First-principles data

hexagonal Hf$_2$IrAl$_3$ [P6$_3$/mmc] / DFT (r2SCAN) / avg. Bader charge (Hf) 1.22 e / avg. Bader charge (Ir) -4.48 e / avg. Bader charge (Al) 0.68 e
tetragonal Mn$_2$Ni$_9$In [P4/mmm] / DFT (r2SCAN) / width of the hyperbolic region 0.00 eV / mean imaginary part of the interband dielectric function from 800 to 2500 nm 34
rhombohedral CsK$_2$Ag$_3$Bi$_2$ [R$\bar{3}$m] / r2SCAN+rVV10 / effective mass of electrons in the (001) plane 0.19 m0 / electron m* (∥ c) 0.71 m0
orthorhombic SrPdCu$_2$Ga [Imm2] / DFT (r2SCAN) / interband part of Im ε(ω) at a photon energy of 3 eV 6.9 / interband part of Im ε(ω) at a photon energy of 5 eV 4.5
cubic Ni$_2$GeO$_4$ [Fd$\bar{3}$m] / r2SCAN+U / elastic shear modulus 91.4 GPa / Young's modulus 239 GPa / Poisson's ratio ν 0.31 / ρ$_{calc}$ 6.03 g/cm^3 / modulus of hydrostatic compression 208 GPa / universal elastic anisotropy (A$_U$) 0.04 [observed: bulk modulus 203 GPa]
TaNbAuZn [Cmm2] / DFT (r2SCAN) / width of the hyperbolic region 0.00 eV / mean imaginary part of the interband dielectric function from 800 to 2500 nm 52
rhombohedral MgNiGa$_4$O$_8$ [R3m] / r2SCAN+U / absolute value of the nuclear quadrupole coupling constant of nickel 0.356 MHz / frequency of the uppermost Ni NQR line 0.178 MHz
SrCu2 [I41/amd] / DFT (r2SCAN) (remark: metallic, and in good metals electrons carry most of the heat) / electron thermal conductivity k$_e$ at 300 K (WF law) 56 W/(m K) / B/G 2.21 / longitudinal speed of sound 3.94 km/s / sound velocity v$_T$ (shear mode) 2.09 km/s / average elastic wave velocity v$_m$ 2.34 km/s / Debye temperature θ$_D$ 249 K / minimum lattice thermal conductivity κ$_{min}$ 0.58 W/(m K)